Calculated properties

At the DFT (PBEsol) level, B19 AuCd in Pmma (remark: not checked against measurements) shows a squared Drude plasma energy (along a) of 83.0 eV², a squared Drude plasma energy (along b) of 78.4 eV² and a squared Drude plasma energy (along c) of 71.7 eV².

At the r²SCAN with spin–orbit coupling level, α-ThSi2-type LaSi2 in I41/amd (remark: not checked against measurements) shows a squared Drude plasma energy (along a) of 25.7 eV² and a squared Drude plasma energy (along c) of 22.8 eV².

At the DFT (PBEsol) level, Pd2 Ta1 in Immm, #71 (remark: not checked against measurements) shows a squared Drude plasma energy (along a) of 43.8 eV², a squared Drude plasma energy (along b) of 36.5 eV² and a squared Drude plasma energy (along c) of 14.6 eV².

At the DFT (r2SCAN) level, Nb1 Pd2 in Immm, #71 (remark: not checked against measurements) shows a squared Drude plasma energy (along a) of 50.4 eV², a squared Drude plasma energy (along b) of 37.5 eV² and a squared Drude plasma energy (along c) of 20.0 eV².

At the RPBE level, L12 ZrRh₃ in Pm3̄m, #221 (remark: not checked against measurements) shows a squared Drude plasma energy of 33.8 eV².

At the r²SCAN with spin–orbit coupling level, Ge2 Ni3 Sr1 in P6₃/mmc, #194 (remark: not checked against measurements) shows a squared Drude plasma energy (along a) of 34.2 eV² and a squared Drude plasma energy (along c) of 1.32 eV².

At the DFT (PBEsol) level, MgAg2Cd in Fm-3m (remark: not checked against measurements) shows a squared Drude plasma energy of 74.7 eV².

At the DFT (PBEsol) level, V₂AlC MAX phase (remark: not checked against measurements) shows a squared Drude plasma energy (along a) of 21.2 eV² and a squared Drude plasma energy (along c) of 5.40 eV².

At the DFT (PBEsol) level, Co2 Si2 Zr1 in I4/mmm, #139 (remark: not checked against measurements) shows a squared Drude plasma energy (along a) of 13.7 eV² and a squared Drude plasma energy (along c) of 31.2 eV².

At the DFT (PBEsol) level, Heusler MgNi2In in Fm-3m (remark: not checked against measurements) shows a squared Drude plasma energy of 43.7 eV².

At the r²SCAN with spin–orbit coupling level, IrO2 in P42/mnm (remark: not checked against measurements) shows a squared Drude plasma energy (along a) of 12.5 eV² and a squared Drude plasma energy (along c) of 7.40 eV².

According to DFT (r2SCAN), Al2 Mg1 in I4₁/amd, #141 (remark: not checked against measurements) has a squared Drude plasma energy (along a) of 83.2 eV² and a squared Drude plasma energy (along c) of 71.2 eV².